We ran PBE+U on FeReO4 (C2/m) and found that its net magnetic moment is 0.67 μB per atom.
When PdCo3Si2 (P-3m1) (at 3 GPa) is calculated with PBE, the net magnetic moment is 0.18 μB per atom.
When TaCrC2 (R-3m) (on the lattice of TaWC2) is calculated with PBEsol, the net magnetic moment is 0.46 μB per atom.
When MoMg (Pm-3m) (on the lattice of TiMg) is calculated with PBE (remark: doubtful), the net magnetic moment is 0.63 μB per atom.
When CoCu (P-6m2) (-2.4% biaxial strain in the (11-20) plane) is calculated with PBEsol, the net magnetic moment is 0.78 μB per atom.
When a freestanding sheet of iron(II) iodide (FeI2) (+1.2% equibiaxial in-plane strain) is calculated with HSE03, the net magnetic moment is 1.33 μB per atom.
When Ge2V2Te5 (P-3m1, no. 164) (P-3m1-ordered, unlike-pair fraction 29%) is calculated with vdW-DF-C09, the net magnetic moment is 0.45 μB per atom.
When Sr3Fe2O5 (Immm) (-1% biaxial strain in the (001) plane) is calculated with PBEsol (remark: doubtful), the net magnetic moment is 0.50 μB per atom.